Computed values

Crystal & Symmetry & Case & Theory & Formation energy E_f of the most favorable As–In swap defect [eV] \\
\hline
CdInAsS & R3m & elements: As and In & r2SCAN+rVV10 & 3.41 \\